Computed values

r2SCAN + T-matrix and Boltzmann transport gives B substituting for P (B_P) in zinc blende AlP (q = -2, no scattering by free electrons or holes) (remark: this method missed its lab check on dopants that give free carriers; the defect's scattering is probably a little low) a lattice thermal conductivity κ_L (300 K, 1e17 defects/cm³) of 106 W/m·K, a lattice thermal conductivity at 300 K for a defect concentration of 1 × 10¹⁸ cm⁻³ of 105 W/m·K, a lattice thermal conductivity (LTC) with 1 × 10^19 defects/cm^3 at T = 300 K of 102 W/m·K, a κ_latt(300 K) at a defect concentration of 1×10²⁰ cm⁻³ of 81.8 W/m·K and a lattice thermal conductivity at 300 K for a defect concentration of 1 × 10²¹ cm⁻³ of 42.9 W/m·K.
r2SCAN on r2SCAN+rVV10 geometries predicts that a Hf atom (in Cl3Hf; bonded to 3 Cl, and to 3 Ir of the surface) of the adsorbed product of the step HfCl4 → HfCl3* + Cl* on bare Ir(111) (coverage 0.98 per nm²) (remark: the product may have lower forms) has a Q_Bader of Hf (ground state) of 2.13 e, a QTAIM charge of Hf in the presence of the core hole, including the hole's charge of 1.92 e and a Bader electrons gained by the adsorbate upon core-hole creation (overestimates the charge transfer) of 1.00.
optB88-vdW//r2SCAN+rVV10 predicts that the reaction O-[C3H9Si]* + Ru(EtCp)2 → O-Ru(EtCp)* + [C3H9Si]EtCp (Ru(EtCp)2 = bis(ethylcyclopentadienyl)ruthenium) at a full inhibitor layer of (dimethylamino)trimethylsilane (bound by SiMe3(NMe2) + H* → SiC3H9* + C2H7N; 3.4 per nm²) on amorphous TiO2 with 4.1×10¹⁴ OH/cm² (A = 1.46 nm² per cell) (remark: not checked against measurements; one patch of a glass that a learned potential made) has a reaction energy to the adsorbed products, relative to the separated reactants of 2.13 eV and an overall energy change of reaction from isolated reactants to isolated products of 3.32 eV.
rev-vdW-DF2//r2SCAN+rVV10 predicts that the etch step (*Si)2(*SiF)Si• + Cl2(g) → (*Si)2(*SiF)SiCl + Cl(g) (the dangling bond taking Cl from Cl2) on mono-F-terminated Si(100)-(2×1) (one F bonded to each dimer atom) (surface area of 1.18 nm² per cell) (remark: not checked against measurements; other bonds change too; without the halogen atom's spin-orbit coupling) has a ΔE_r from isolated reactants to desorbed products of -1.35 eV.
r2SCAN+rVV10 predicts that SO2 adsorbed on the clean Rh(111) surface (molecular adsorption, coverage 1.01 nm⁻²) has a shortest bond from adsorbate S to surface Rh of 2.22 angstrom, a shortest bond from adsorbate O to surface Rh of 2.14 angstrom and a largest S-O bond length change, adsorbed minus free molecule of 0.091 angstrom.
r2SCAN ΔSCF predicts that a Ga atom (neighbours O at 1.86, 1.90, 1.97 and 2.03 Å; H at 1.67 Å; nearest metal Zn at 2.94 Å; 1.67 Å from the defect) at an O vacancy holding two H (charge +2; as one H on metal and a hydroxyl; the missing O was bonded to 3 In and 1 Ga; nearest metals Ga at 1.7 Å, In at 2.3 Å, In at 2.6 Å, In at 2.9 Å and In at 3.3 Å) in amorphous InGaZnO_x (In/Ga/Zn molar ratio 3/1/1) (remark: not checked against measurements; a learned potential made the glass; without the cell's charged background, about 0.2 eV higher per unit of positive charge) has a Ga 2p chemical shift in binding energy, referenced to the average of all Ga sites in the defect-free film of 0.15 eV.
one-shot HSE06 on r2SCAN+rVV10 orbitals and geometries predicts that a substrate-free HfO2 film with a thickness of 6 cation layers, cut parallel to the (101) plane of the polar Pca21 crystal (P ∥ c, F⁻(ads) on the P+ face and substitutional F_O on the P− face, 1 of each per 36 Å² cell) (remark: not checked against measurements) has a surface formation energy (mean of both faces, relative to the crystal and free HF and H2O at 0 K) of 1.0 J/m², a formation energy relative to bulk monoclinic P21/c and gas-phase HF and H2O at 0 K of 449.6 meV per cation, an energy of the uncleaved crystal above the bulk monoclinic phase (space group P21/c) of 71.9 meV per cation, a surface charge-pair formation energy E_f with respect to the clean film (per pair, HF in, H2O out, favorable if negative) of -4.249 eV and an ionisation energy change ΔIE from the bare film (bulk band-edge reference, two-face average) of 0.80 eV.
scalar-relativistic r2SCAN gives the isolated neutral Li–Mo diatomic system (lowest electronic state found, unrestricted calculation) (remark: spin-contaminated, so the true ground state's may differ) a net number of unpaired spins at a separation of 2.4 Å of 5.